orthorhombic La1 Te4 Y2 (space group Cmcm, No. 63), (131) slab by r²SCAN+rVV10 -> γ_surf 0.64 J/m^2
cubic Al16 Hf6 Os7 (space group Fm-3m, No. 225), (111) slab by DFT-r2SCAN -> γ_surf 2.00 J/m^2